{"formula": "tetragonal Hf5NiRu4", "sg": "P4/mmm, #123", "xc": "r2SCAN", "ρ × λ (worst axis) [×10⁻¹⁶ Ω m²]": 30.8}
{"formula": "tetragonal LaAu2Al2", "sg": "P4/nmm, #129", "xc": "r2SCAN", "ρ × λ (worst axis) [×10⁻¹⁶ Ω m²]": 21.5}
{"formula": "hexagonal LaPt4B", "sg": "P6/mmm, #191", "xc": "r2SCAN", "ρ × λ (worst axis) [×10⁻¹⁶ Ω m²]": 42.3}
{"formula": "orthorhombic CoRuIr2O8", "sg": "Cmmm, #65", "xc": "r2SCAN+U", "ρ × λ (worst axis) [×10⁻¹⁶ Ω m²]": 349}
{"formula": "hexagonal ZrNbB4", "sg": "P6/mmm, #191", "xc": "r2SCAN", "ρ × λ (worst axis) [×10⁻¹⁶ Ω m²]": 10.6}
{"formula": "hexagonal Ta2Fe3Si", "sg": "P63/mmc, #194", "xc": "r2SCAN", "ρ × λ (worst axis) [×10⁻¹⁶ Ω m²]": 17.2}
{"formula": "tetragonal Ce2SbO2", "sg": "I4/mmm, #139", "xc": "r2SCAN", "ρ × λ (worst axis) [×10⁻¹⁶ Ω m²]": 59.4, "current spin polarization [%]": -60}
{"formula": "hexagonal Ti5Ga", "sg": "P-62m, #189", "xc": "r2SCAN", "ρ × λ (worst axis) [×10⁻¹⁶ Ω m²]": 19.0}
{"formula": "tetragonal Co3Pt", "sg": "I4/mmm, #139", "xc": "r2SCAN", "ρ × λ (worst axis) [×10⁻¹⁶ Ω m²]": 7.75, "current spin polarization [%]": 47}
{"formula": "Fe2Co", "sg": "P21/m", "xc": "r2SCAN", "ρ × λ (worst axis) [×10⁻¹⁶ Ω m²]": 11.2, "current spin polarization [%]": 70}
{"formula": "tetragonal Mg2MoCo5B2", "sg": "P4/mbm, #127", "xc": "r2SCAN", "ρ × λ (worst axis) [×10⁻¹⁶ Ω m²]": 61.9, "current spin polarization [%]": 24}
{"formula": "trigonal Ta2C", "sg": "P-31m, #162", "xc": "r2SCAN", "ρ × λ (worst axis) [×10⁻¹⁶ Ω m²]": 22.2}
{"formula": "tetragonal Pd9Zn2Sb", "sg": "P4/mmm, #123", "xc": "r2SCAN", "ρ × λ (worst axis) [×10⁻¹⁶ Ω m²]": 12.8}
{"formula": "rhombohedral LaNiPtAl", "sg": "R3m, #160", "xc": "r2SCAN", "ρ × λ (worst axis) [×10⁻¹⁶ Ω m²]": 16.9}
{"formula": "FeCr2Te4", "sg": "C2/m", "xc": "r2SCAN", "ρ × λ (worst axis) [×10⁻¹⁶ Ω m²]": 85.2, "current spin polarization [%]": 60}
{"formula": "tetragonal Ti2AlSb3", "sg": "P-4m2, #115", "xc": "r2SCAN", "ρ × λ (worst axis) [×10⁻¹⁶ Ω m²]": 96.8}
{"formula": "orthorhombic Ca2Pd9Sn3", "sg": "Cmcm, #63", "xc": "r2SCAN", "ρ × λ (worst axis) [×10⁻¹⁶ Ω m²]": 20.7}
{"formula": "monoclinic RhZnGa", "sg": "C2/m, #12", "xc": "r2SCAN", "ρ × λ (worst axis) [×10⁻¹⁶ Ω m²]": 17.1}
{"formula": "tetragonal Hf3CrPt12", "sg": "P4/mmm, #123", "xc": "r2SCAN", "ρ × λ (worst axis) [×10⁻¹⁶ Ω m²]": 35.4, "current spin polarization [%]": 1}
{"formula": "orthorhombic Sr3Au4In4", "sg": "Immm, #71", "xc": "r2SCAN", "ρ × λ (worst axis) [×10⁻¹⁶ Ω m²]": 27.4}
{"formula": "SrYAuSi3", "sg": "Fmmm", "xc": "r2SCAN", "ρ × λ (worst axis) [×10⁻¹⁶ Ω m²]": 31.1}
{"formula": "monoclinic Sc8CoZn2", "sg": "C2/m, #12", "xc": "r2SCAN", "ρ × λ (worst axis) [×10⁻¹⁶ Ω m²]": 96.7}
{"formula": "tetragonal Rh5Zn4Al", "sg": "P4/mmm, #123", "xc": "r2SCAN", "ρ × λ (worst axis) [×10⁻¹⁶ Ω m²]": 13.3}
{"formula": "tetragonal CuAgAu2", "sg": "P4/mmm, #123", "xc": "r2SCAN", "ρ × λ (worst axis) [×10⁻¹⁶ Ω m²]": 11.0}
{"formula": "Sc3InO", "sg": "Cm", "xc": "r2SCAN", "ρ × λ (worst axis) [×10⁻¹⁶ Ω m²]": 46.3, "current spin polarization [%]": -21}
{"formula": "orthorhombic Ca3Ag2In9", "sg": "Immm, #71", "xc": "r2SCAN", "ρ × λ (worst axis) [×10⁻¹⁶ Ω m²]": 50.8}
{"formula": "Ti5MnIr6", "sg": "Immm", "xc": "r2SCAN", "ρ × λ (worst axis) [×10⁻¹⁶ Ω m²]": 33.6}
{"formula": "tetragonal Zn5Ga8Al", "sg": "I-4, #82", "xc": "r2SCAN", "ρ × λ (worst axis) [×10⁻¹⁶ Ω m²]": 16.8}
{"formula": "BaCu2Sb2", "sg": "I4/mmm", "xc": "r2SCAN", "ρ × λ (worst axis) [×10⁻¹⁶ Ω m²]": 106}
{"formula": "PdCrO2", "sg": "R-3m", "xc": "r2SCAN+U", "ρ × λ (worst axis) [×10⁻¹⁶ Ω m²]": 824}
{"formula": "tetragonal Rh2PtZn4", "sg": "I4/mmm, #139", "xc": "r2SCAN", "ρ × λ (worst axis) [×10⁻¹⁶ Ω m²]": 26.2}
{"formula": "hexagonal Ca2Ni3Ga", "sg": "P63/mmc, #194", "xc": "r2SCAN", "ρ × λ (worst axis) [×10⁻¹⁶ Ω m²]": 23.8}